Crystal, Functional, Remark, Result
P-6m2 InSe(0001) on Fm-3m CaS(100), r2SCAN+rVV10 with HSE06 band edges, -, valence-band edge of InSe above that of CaS -0.12 eV; conduction-band edge of InSe above that of CaS -2.41 eV
CsPbCl3(110) [Pm-3m]/Na2S5(110) [Pnma], r2SCAN+rVV10 with HSE06 band edges, -, valence-band edge of CsPbCl3 above that of Na2S5 0.32 eV
Ba2ZrO4(001) [I4/mmm]/ZnCr2O4(100) [Fd-3m], r2SCAN+rVV10 with HSE06 band edges, -, valence-band edge of Ba2ZrO4 above that of ZnCr2O4 0.53 eV; conduction-band edge of Ba2ZrO4 above that of ZnCr2O4 0.89 eV
Lu2SiO5(20-1) [C2/c]/BP(110) [F-43m], r2SCAN+rVV10 with HSE06 band edges, -, valence-band edge of Lu2SiO5 above that of BP -3.47 eV; conduction-band edge of Lu2SiO5 above that of BP 1.10 eV
KBiS2(10-11) [R-3m]/HfS2(0001) [P-3m1], r2SCAN+rVV10 with HSE06 band edges, -, valence-band edge of KBiS2 above that of HfS2 1.17 eV
Pbca HfO2(011) on C2/c Ta2O5(100), r2SCAN+rVV10 with HSE06 band edges, -, valence-band edge of HfO2 above that of Ta2O5 0.28 eV; conduction-band edge of HfO2 above that of Ta2O5 1.61 eV
MgO(100) [Fm-3m]/MgGeP2(101) [I-42d], r2SCAN+rVV10 with HSE06 band edges, -, valence-band edge of MgO above that of MgGeP2 -2.43 eV; conduction-band edge of MgO above that of MgGeP2 2.18 eV
"Si(100) [Fd-3m]/MgSiAs2(001) [I-42d], lattice match 3", r2SCAN+rVV10, this method missed its lab check, valence-band edge of Si above that of MgSiAs2 0.57 eV; conduction-band edge of Si above that of MgSiAs2 -0.13 eV